First-principles data

LDA+U gives orthorhombic CrSBr (space group Pmmn) ((010)-layered antiferromagnetic order) (remark: doubtful: it includes the strain energy of another functional's geometry) an energy relative to the ferromagnetic start of 53.36 meV per Cr atom. SCAN predicts that NiAs-type CrSb ((10-10)-layered antiferromagnetic order) (remark: doubtful: it includes the strain energy of another functional's geometry) has an energy relative to the ferromagnetic start of 38.28 meV per Cr atom. PBEsol predicts that cubic CrTe2 (space group Pa-3) (spin-unpolarized) has an energy relative to the ferromagnetic start of 707.4 meV per Cr atom. LDA gives hexagonal LaCrGe3 (space group P63/mmc) (spin-unpolarized) (remark: doubtful: it includes the strain energy of another functional's geometry) an energy relative to the ferromagnetic start of 28.39 meV per Cr atom. r2SCAN predicts that tetragonal RbYCr2O6 (space group P4/mmm) (spin-unpolarized) (remark: doubtful: it includes the strain energy of another functional's geometry) has an energy relative to the ferromagnetic start of 841.5 meV per Cr atom.